{"formula": "monoclinic Zn₄Au₂Y₃", "sg": "C2/m", "xc": "r2SCAN meta-GGA", "elastic stiffness constant C11 [GPa]": 126, "elastic stiffness constant C12 [GPa]": 68.6, "elastic stiffness constant C13 [GPa]": 58.4, "elastic stiffness constant C22 [GPa]": 160, "elastic stiffness constant C23 [GPa]": 70.2, "elastic stiffness constant C33 [GPa]": 119}
{"formula": "In2Te2Se", "sg": "Cc", "xc": "r2SCAN+rVV10", "elastic stiffness constant C11 [GPa]": 52.3, "elastic stiffness constant C12 [GPa]": 17.3, "elastic stiffness constant C13 [GPa]": 10.5, "elastic stiffness constant C22 [GPa]": 41.4, "elastic stiffness constant C23 [GPa]": 7.0, "elastic stiffness constant C33 [GPa]": 53.3}
{"formula": "orthorhombic RuGa₂BiO₈", "sg": "Cmmm", "xc": "r2SCAN meta-GGA", "elastic stiffness constant C44 [GPa]": 99.8, "elastic stiffness constant C55 [GPa]": 78.5, "elastic stiffness constant C66 [GPa]": 43.2}
{"formula": "monoclinic Sn₂Ba₅", "sg": "C2/c", "xc": "r2SCAN meta-GGA", "elastic stiffness constant C46 [GPa]": 2.5}